Calculated properties

Compound & Space group & Case & Method & Remark & Result \\
\hline
diffusion of the pair of substitutional Sn and a vacancy on Si sites along the (113) twin boundary in C54 TiSi2 & - & axes ordered a < b < c & RPBE & not checked against measurements & [1$\bar{1}$0] migration barrier 1.62 eV; in-plane diffusion barrier ⊥ [1$\bar{1}$0] 2.38 eV; minimum migration barrier over directions, relative to the bulk value 0.79 eV; migration barrier in the easiest direction minus the bulk's, plus the segregation energy -1.71 eV \\
gas-phase protolysis of Si(CH$_3$)$_2$(N(CH$_3$)$_2$)(NH$_2$) with NH$_3$ to Si(CH$_3$)(N(CH$_3$)$_2$)(NH$_2$)$_2$ + CH$_4$ & - & - & PBE0-D3(BJ)//ωB97X-D3(BJ) & the same calculation in ωB97M-V missed its lab check on activation energies & enthalpy barrier at 298 K with respect to the free reactants on the singlet potential energy surface 184.6 kJ mol⁻¹ \\
interstitial O near the interface of HfO2 on GaN(0001) & - & 1.0 Å into the amorphous HfO2 from interface 1, the Ga face, (0001), of GaN against HfO2, bonded to 2 Ga + 1 N at charge +2, bonded to 1 Ga + 2 Hf at charge -2 & HSE & one site in one model; its depth differs with its charge; this method missed its lab check & isotropic N-14 hyperfine coupling constant of the atom with the largest spin density, charge state +2 20.9 MHz \\
amorphous oxide with a metal composition of In:Ga:Zn = 1:3:6 & - & O atom (bonded to 1 In and 3 Zn at 1.98 to 2.14 Å), pristine, quenched model 5 & HSE06 on r2SCAN geometries & such values missed their lab check; a learned potential made the glass & ¹⁷O quadrupole coupling C_Q (eQV_zz/h) -3.73 MHz \\
niobium disilicide & P6$_2$22, #180 & $\mathrm{Sc_{Si}}$ center, chemical-potential range limited by precipitation of the pure elements or by vacancies forming spontaneously, without other compounds as competing phases & r²SCAN & not checked against measurements & Sc impurity formation energy in the Nb-rich limit, referenced to bulk Sc 0.45 eV; Sc impurity formation energy in the Si-rich limit, referenced to bulk Sc 1.25 eV \\
cadmium-doped ZnO, hexagonal BN-like polymorph with planarity enforced, 8.33% cation-site doping & - & film constrained in plane to the (0001) net of the wurtzite phase, equibiaxial strain +2%, alloy modeled by one Zn$_{44}$Cd$_4$O$_{48}$ SQS & HSE06 on r2SCAN+rVV10 geometries & not checked against measurements & valence band offset (this phase's VBM minus the wurtzite film's, aligned on the anions) 0.11 eV; conduction-band edge referenced to that of the wurtzite film, with anion-site alignment 0.37 eV \\
amorphous In$_2$O$_3$ (a-In$_2$O$_3$) & - & O atom (bonded to 4 In; 3.89 Å from the defect) at interstitial H (charge -1; as H on metal; nearest metals In at 1.9 Å, In at 2.0 Å, In at 2.8 Å, In at 3.3 Å and In at 3.6 Å) & r²SCAN & not checked against measurements; a learned potential made the glass; usually not the lowest form at this charge; without the cell's charged background, about 0.2 eV higher per unit of positive charge; with the core hole its sign may differ & initial-state oxygen 1s core-electron binding energy minus its mean value in the film without defects -0.14 eV; change in the atom's initial-state O 1s binding energy on introducing the defect -0.16 eV \\
unsupported (001) slab of rutile GeO$_2$ (space group P42/mnm) containing 10 cation layers & - & 2×2 surface unit cell, area 78 Å², HF adsorbed on both sides, 4 on each & r2SCAN+rVV10 & not checked against measurements; sensitive to the arrangement of H; the k-mesh can miss a band edge & energy from the valence band maximum to the vacuum level (average of both surfaces) 7.79 eV; E$_{vac}$ − E$_{CBM}$ averaged over both faces 5.01 eV; theoretical energy band gap (counting any surface states) 2.8 eV \\
alpha-aluminium oxide & - & $\mathrm{C_{Al}}$-$\mathrm{Mg_{Al}}$ associate, charge +3, spin 3/2, about C1 symmetry, nucleus: Al with 6 O at 1.83 to 2.02 Å, 2.02 Å from the atom with the most spin & PBEsol on HSE06 geometries & the ground state is unsure & ²⁷Al quadrupolar coupling constant 6.25 MHz; site spin magnetisation (Voronoi-cell integration) -0.011 electrons \\
perovskite SrZrO3 with 2 In for Zr and 1 O vacancy in 8 formula units & - & lowest arrangement found, stress-free, space group Pm & r2SCAN+rVV10 & not checked against measurements & maximum O displacement from the ideal position 0.60 Å \\
H-terminated Ge(100)-(2×1) (one H per dimer atom) & - & band of the umbrella of CH3 bonded to C (mixed with the wag of CH2 bonded to C and N; one mode per cell) at the reacting site after the step Ge-H* + Hf(NEtMe)4 → Ge-NEtMe* + HfH(NEtMe)3, supercell cross-section 1.3 nm² & GGA-PBEsol & not checked against measurements; the product may have lower forms & IR intensity per cell with the field normal to the surface 12 km/mol \\
Ti$_2$AlN & P6$_3$/mmc, #194 & $\mathrm{O_{i}}$ center, P_O$_2$ = 1 bar, solid solution only, compounds not considered & r2SCAN+rVV10 on rescaled r2SCAN geometries & not checked against measurements; beyond the dilute limit, so only a formal value & log10 of the equilibrium concentration of dissolved O in atoms per host atom at 100 °C 47.1; log10 of the equilibrium concentration of dissolved O in atoms per host atom at 400 °C 23.8; log10 of the equilibrium concentration of dissolved O in atoms per host atom at 800 °C 13.0 \\
P21/c Hf$_{0.5}$Zr$_{0.5}$O$_2$ with 12.5% of the cations replaced by Y, charge-balanced by O vacancies at 3.12% site concentration & - & polar-phase (001) in-plane lattice, ε$_∥$ = -2%, this phase in its lowest-energy epitaxial orientation, single quasirandom Hf$_{14}$Zr$_{14}$Y$_4$O$_{62}$ supercell & GGA-PBEsol & not checked against measurements & relative energy (polar Pca2_1 film = 0) -11.2 meV per formula unit \\
hydroxylated (101) face of α-cristobalite SiO$_2$ with 4.9 OH nm⁻² present as single silanols & - & band of the O-H stretch of hydrogen-bonded OH bonded to Si (the higher in wavenumber of 2 such; one mode per cell) at the reacting site before the step Ge-O-H* + Hf(NMe2)4 → Ge-O-Hf(NMe2)3* + HNMe2 (earlier: GeCl4 binds at O-H and loses Cl as HCl, then H2O replaces the grafted group's Cl with OH, releasing HCl (three times)), supercell cross-section 1.6 nm² & GGA-PBEsol & not checked against measurements & IR intensity per cell with the field normal to the surface 320 km/mol \\
gas-phase abstraction Ru(MeCp)2 + NH2 → Ru(cyclo[C(CH2)CHCHCHCH])(MeCp) + NH3 & - & - & ωB97M-V//ωB97X-D3(BJ) & - & ratio of the Eckart tunneling-corrected to the uncorrected rate constant for the highest TS at 100 °C 9.1; ratio of the Eckart tunneling-corrected to the uncorrected rate constant for the highest TS at 200 °C 3.8; ratio of the Eckart tunneling-corrected to the uncorrected rate constant for the highest TS at 300 °C 2.5; ratio of the Eckart tunneling-corrected to the uncorrected rate constant for the highest TS at 400 °C 1.9 \\
Si(100)-(2×1), with one F on each dimer atom & - & etch step (*Si)2(*SiF)GeF + HF(g) → (*Si)2GeF2 + *SiHF (HF breaking the Ge-Si dimer bond; Ge in place of the reacting Si atom), 1.18 nm² cell & ωB97M-V//r2SCAN+rVV10 & not checked against measurements & adsorption energy of the reactant in the initial state, negative when bound -0.56 eV \\
ordered Hf$_{0.5}$Zr$_{0.5}$O$_2$ & Pc, #7 & $\mathrm{La_{Hf}}$-$\mathrm{Mg_{Hf}}$ associate, polar orthorhombic phase, Hf and Zr in alternate (001) planes, charge 0, spin 1/2, about C1 symmetry, nucleus: O with 2 Zr at 2.09 to 2.10 Å, 1 O at 2.15 Å and 1 Hf at 2.58 Å, with the most spin & HSE & a lower, rearranged state exists & ¹⁷O HFC principal value A$_{ii}$ (lowest in magnitude) 48.6 MHz; ¹⁷O A-tensor eigenvalue of intermediate magnitude 49.9 MHz; ¹⁷O HFC principal value A$_{ii}$ (greatest in magnitude) -240 MHz; core-polarization contribution to the ¹⁷O isotropic hyperfine coupling constant 83.7 MHz \\
adsorbate-free Ta(110) & - & surface Ta atom (bonded to 10 Ta, and to F of the adsorbate; 0.1 Å above the adsorbate-free surface's top heavy atom; one of 5 alike) beside reacted NF3 (split into N (on Ta) and 3 × F (on Ta)), areal coverage of 0.81 per square nanometer & r2SCAN ΔSCF on r2SCAN+rVV10 geometries & its lab check passed, but had no case like this; other products may be lower & Ta 4f7/2 BE (vs. E$_F$, one-point calibration to experiment) 22.26 eV; Ta 4f7/2 binding energy shift relative to the substrate peak 0.69 eV; initial-state contribution to the Ta 4f7/2 core-level shift relative to the substrate peak 0.80 eV; final-state contribution to the Ta 4f7/2 core-level shift relative to the substrate peak -0.11 eV \\
interstitial C near the interface of SiO2 on the polar faces of 4H-SiC (model 3) & - & 5.0 Å into the amorphous SiO2 from interface 2, the C face, (000-1), of 4H-SiC against SiO2, bonded to 1 O + 1 Si at charge +2, bonded to 1 O + 2 Si at charge -2 & HSE & one site in one model; this method missed its lab check & C$\bar{1}$3 isotropic hyperfine constant (A$_{iso}$) on the maximum-spin atom, charge state -1 50.3 MHz \\
zinc-blende boron monoarsenide & - & $\mathrm{Bi_{B}}$ center, N↑ − N↓ equivalent to 1 μB at q = +1 and 0 μB at q = 0 & r²SCAN & this method missed its lab check & trap level E$_t$ − E$_v$ (1+/0) 0.76 eV; trap depth E$_c$ − E$_t$ (1+/0) 0.61 eV \\
magnesium monoxide & - & $\mathrm{B_{Mg}}$-$\mathrm{Sc_{Mg}}$ associate, charge -1, spin 1/2, about Cs symmetry, nucleus: B with 1 O at 1.37 Å, 2 Mg at 2.33 Å and 1 Sc at 2.38 Å, part of the defect and with the most spin & DD-PBE0 on HSE06 geometries & - & isotropic ¹¹B hyperfine coupling constant 253 MHz; ¹¹B anisotropic hyperfine constant b (A∥ = a + 2b) 38.1 MHz; ¹¹B quadrupolar coupling constant C$_Q$ 4.26 MHz; site spin magnetisation (Voronoi-cell integration) 0.594 electrons \\
adsorbate-free Ir(111) & - & band of the rock of CH3 bonded to C (the 3rd highest in wavenumber of 3 such; 4 modes per cell) at the reacting site after the step ZnEt2 → ZnEt* + Et*, supercell cross-section 1.0 nm² & r2SCAN+rVV10 & such values missed their lab check in r2SCAN+rVV10; noisy force constants; the product may have lower forms & ν̃_harm of the band's lowest-wavenumber component 906 cm-1; maximum harmonic wavenumber among the band's modes 948 cm-1 \\
near-interfacial V_O defect with one S atom added, a-HfO$_2$ on a-In$_2$O$_3$ & - & distance from interface 1 into the amorphous HfO$_2$: 0.0 Å & HISS & one site in one model; a lower state of another sort isn't counted; a lower structure may be missing; not checked against measurements & binding energy of S relative to a free S atom (positive if bound), charge state +2 before and after binding 1.82 eV; detachment energy of sulfur as a free atom when the Fermi level lies at the conduction band edge of amorphous In$_2$O$_3$ 3.42 eV \\
m-Hf$_{0.5}$Zr$_{0.5}$O$_2$ (001) slab in vacuum (P21/c, 6 cation layers) & - & layer-ordered Hf/Zr, (2×1) surface cell, no adsorbates, 1 Sr on Hf sites with 1 O vacancy per 53 Å² cell, dopants in the middle layers & LDA on r2SCAN+rVV10 geometries & not checked against measurements; its sign can depend on which middle layer the dopants took & doping-induced change in the vacuum-level step (face with the higher undoped vacuum level minus face with the lower) -0.53 eV \\
the product complex of the gas-phase protolysis HfH2I2 + H2 → HfH3I + HI & - & singlet & ωB97X-D3(BJ) & - & molar entropy at 298 K and 1 bar referenced to the isolated reactants -102.2 J/(mol K); Σq_Hirshfeld (atoms of reactant 1) 0.11 e \\
copper & Fm$\bar{3}$m, #225 & Co_Cu-C_i pair, 3.11 Å pair in a 108-site cell, 3 host atoms common to both first shells, C–Cu coordination number 6 & r²SCAN & not checked against measurements; a lower filling of the d orbitals may be missing & pair binding energy (positive when binding is favorable) -0.036 eV \\
bilayer of GaSe-type GaInS2 (S-Ga-In-S from the bottom) midway between AbbA BaaB and AbbA CbbC stacking & - & atomic planes listed from the bottom, A/B/C for anions and a/b/c for cations & HSE06-D3(BJ) on r2SCAN+rVV10 geometries & not checked against measurements & electrostatic potential of the top vacuum region relative to the bottom one -828.9 mV \\
a-In-Zn-O (cation ratio In:Zn = 2:1) & - & In atom (bonded to 6 O; 2.61 Å from the defect) at interstitial H (charge -1; as a hydroxyl; nearest metals Zn at 2.4 Å, In at 2.6 Å, In at 2.7 Å, Zn at 2.8 Å and In at 2.9 Å) & r²SCAN & such values missed their lab check, which had only other elements; a learned potential made the glass; it may ionize in a larger cell; metals trap two of the electrons, and in HSE06 such forms are almost never as stable as charge +1; includes a lasting rearrangement of the glass & ¹¹⁵In C_Q -154 MHz; quadrupolar asymmetry parameter η$_Q$ 0.86 \\
clean (10$\bar{1}$0) surface of AlN & - & B atom (in B2H6; bonded to 4 H, and to Al of the surface) of reacted B2H6 (rearranged), areal coverage of 1.08 per square nanometer & PBEsol ΔSCF on r2SCAN+rVV10 geometries & its lab check passed, but had no case like this; other products may be lower & B 1s BE (vs. E$_{vac}$ of the adsorbate-free surface, one-point calibration to experiment) 194.54 eV \\
gallium mononitride & - & $\mathrm{In_{Ga}}$-$\mathrm{Mg_{Ga}}$ associate, charge 0, spin 1/2, about C1 symmetry, nucleus: Mg with 4 N at 2.03 to 2.05 Å, part of the defect, 2.05 Å from the atom with the most spin & DD-PBE0 on HSE06 geometries & may not be the lowest state of this charge; the cell is far too small for this state; sensitive to the k-mesh & ²⁵Mg NQCC 2.41 MHz; site spin magnetisation (Voronoi-cell integration) 0.001 electrons \\
rhombohedral perovskite lanthanum aluminum oxide & - & $\mathrm{Hf_{Al}}$-$\mathrm{Sr_{La}}$ associate, charge 0, atom: Hf with 6 O at 2.00 to 2.03 Å, part of the defect & r2SCAN ΔSCF & such values missed their lab check, which had only other elements; the frozen core may make Hf's shifts 10 to 20% too large & Hf 4f XPS chemical shift vs. Hf on the Al site (q = +1) -0.14 eV; initial-state Hf 4f binding-energy shift with respect to the Hf_Al defect with charge +1 -0.14 eV; final-state component of the Hf 4f CLS (vs. Hf_Al with q = +1) 0.00 eV \\
reaction SiH$_4$* → SiH$_3$* + H* on Ni-terminated δ-Ni$_2$Si(100) (axes b < a < c) precovered with 13.4 Si per nm² & - & cell cross-section 1.05 nm^2 & rev-vdW-DF2 & this method missed its lab check on clean surfaces' barriers; the surface itself rearranges; it binds differently on the clean surface & TS energy shift, covered minus clean surface, gas-referenced 1.90 eV \\